First-principles data

SevenNet-l3i5 (machine-learned potential) predicts that tetragonal ordered PbZr0.5Ti0.5O3 (P4/mmm) has a V/N of 13.7 Å^3/atom.